Computed values

| Compound | Space group | Functional | Bulk modulus B [GPa] | lab value |
|---|---|---|---|---|
| CuLaOS | #129 | r2SCAN | 101 | - |
| wurtzite BeO | P63mc | r2SCAN | 225 | bulk modulus 220 GPa (room temperature or extrapolated to static limit) |
| InPtTi$_{6}$ | #200 | r2SCAN | 129 | - |
| RhNiF$_{6}$ | #148 | r2SCAN+U | 45 | - |
| ZrScNaO$_{4}$ | #26 | r2SCAN | 121 | - |
| CsAg3Se2 | C2/m | r2SCAN | 32 | - |
| Cu$_{4}$Zr$_{3}$Ge$_{4}$ | #71 | r2SCAN | 143 | - |
| UO$_{2}$ | #225 | r2SCAN | 200 | bulk modulus 207 GPa (uraninite, isothermal, static compression) |